| Compound | Space group | Case | Method | Remark | Result |
|---|---|---|---|---|---|
| amorphous gallium-zinc oxide (5:1 Ga:Zn) | - | O atom (bonded to 3 Ga; 2.92 Å from the defect) at interstitial H (charge -1; as H on metal; nearest metals Ga at 1.5 Å, Zn at 2.1 Å, Ga at 2.5 Å, Ga at 2.8 Å and Ga at 2.9 Å) | r2SCAN | such values missed their lab check; a learned potential made the glass; usually not the lowest form at this charge | quadrupole coupling C_Q of ¹⁷O 5.10 MHz; field-gradient asymmetry η 0.50 |
| amorphous phase of In-Ga-Zn-O with 2:3:1 cation stoichiometry | - | O atom (bonded to 3 Ga; 2.54 Å from the defect) at interstitial H (charge +1; as a hydroxyl; nearest metals Ga at 2.4 Å, Ga at 2.5 Å, In at 2.7 Å, Ga at 2.9 Å and Ga at 3.0 Å) | HSE06 on r2SCAN geometries | such values missed their lab check; a learned potential made the glass; the sign means little, as η is near 1 | quadrupole coupling C_Q of ¹⁷O 4.31 MHz |
| interstitial H in amorphous In-Ga-Zn oxide (In:Ga:Zn = 1:1:4) | - | 156-atom sample no. 5, Fermi level at the conduction band minimum, against ½H2 | r2SCAN | a learned potential made the glass; the activation energy is too high, to judge by measurements | lowest formation energy plus long-range migration barrier (charge +1) 0.10 eV |
| orthorhombic Pmc2₁ MgZnO₂ with Ce at 1.3×10²¹ cm⁻³ on 6.25% of Mg sites | - | ordered alloy, periodic array of neutral dopants, at the undoped r2SCAN lattice, no spin-orbit coupling | HSE06 on r2SCAN geometries | this method missed its lab check | rise of the absorption edge (undoped host with as many electrons in rigid bands) 1.117 eV; optical effective mass (undoped host with as many electrons in rigid bands) 0.488 m_e; unscreened plasma energy (undoped host with as many electrons in rigid bands) 1.93 eV |
| perovskite BaTiO3 with 1 Sr for Ba and 1 Zr for Ti in 8 formula units | - | one quasi-random cell, stress-free, space group R3m, pseudocubic axes a ≤ b ≤ c | LDA | the same calculation in PBEsol on the r2SCAN+rVV10 structure missed its lab check | optical permittivity along a 5.91; optical permittivity along b 5.91; optical permittivity along c 5.91 |
| MoOCl₄(ads) → MoCl₄(ads) + O(ads) on Mo(110) at a H precoverage of 5.3 nm⁻² | - | 1.12 nm² cell | RPBE//rev-vdW-DF2 | the saddle has no imaginary mode on a rigid slab; any barrier to entering the layer is left out; the top lies below the separated reactants or products | energy of the transition state relative to the gas-phase reactant -3.63 eV |
| MgZnO₂ (space group 26, Pmc2₁) with an Mo concentration of 6.6×10²⁰ cm⁻³ on Mg sites (3.12% of them) | - | ordered alloy, periodic array of neutral dopants, at the undoped r2SCAN lattice, site symmetry 1, no spin-orbit coupling | r2SCAN | not checked against measurements; another form is close in energy, and other methods may prefer it | shift on doping of the lowest level into which the conduction band edge splits (majority spin) -0.166 eV; spectral weight of the lowest level into which the conduction band edge splits (majority spin) 64 %; shift on doping of the second-lowest level into which the conduction band edge splits (majority spin) 0.127 eV; spectral weight of the second-lowest level into which the conduction band edge splits (majority spin) 35 % |
| B-O cleavage by aqueous HF₂⁻ etchant in a B(OH)₂-OSi(OH)₃ cluster model of BSG (borosilicate glass) | - | 4 further explicit waters, etchant at 1 mol/L, associative path | ωB97M-V/SMD//B3LYP-D4 | this method missed its lab check; the change with temperature is unreliable | Gibbs energy barrier at 80 °C (largest rise from the reactants or any minimum reached first) 49.4 kJ/mol; log10 of the Eyring rate per bond in s⁻¹ (80 °C, 1 mol/L of etchant) 5.6 |
| tetragonal (P42/nmc) ZrO2 with Ga on 6.25% of the cation sites and V on 6.25% of the cation sites | - | stress-free, one quasi-random Zr28Ga2V2O64 cell | LDA | the same calculation in r2SCAN+rVV10 missed its lab check; the tetragonal cell is distorted, and is tetragonal only on average | energy relative to the monoclinic phase -4.1 meV per formula unit |
| the aqueous cleavage of the W-O bond of WO2(OH)-OWO2OH (a cluster model of WO3) by water | - | no further explicit waters, etchant at 1 mol/L, hydrolysis | r2SCAN-D4/SMD//B3LYP-D4 | this method missed its lab check; the metal has fewer neighbors than in many solids, so may react far more easily than its film; the metal may hold too few waters; ωB97M-V's barriers on metals are below measured ones; forms with a further bridge, which can be much lower, were left out | Gibbs energy barrier at 25 °C (largest rise from the reactants or any minimum reached first) 23.9 kJ/mol; log10 of the Eyring rate per bond in s⁻¹ (25 °C, in pure water) 8.6 |
| adlayer of iPr-amd on Al/Cu-terminated θ-CuAl2(101) | - | 1.88 nm² cell, iPr-amd: N,N'-diisopropylacetamidinate | rev-vdW-DF2 | not checked against measurements | mean formation energy per adsorbate (0.5 per nm², against CH4(g), NH3(g) and H2(g)) 5.11 eV; mean formation energy per adsorbate (1.1 per nm², against CH4(g), NH3(g) and H2(g)) 5.15 eV; mean formation energy per adsorbate (1.6 per nm², against CH4(g), NH3(g) and H2(g)) 5.29 eV |
| HfC | Fm-3m | Au dissolved, rich limits set by the pure elements or spontaneous vacancies, ignoring other compounds | RPBE on r2SCAN geometries | the same calculation in r2SCAN missed its lab check | equilibrium activation energy of diffusion by C vacancies, from its most stable site (Hf-rich) 3.51 eV; equilibrium activation energy of diffusion by C vacancies, from its most stable site (C-rich) 4.64 eV |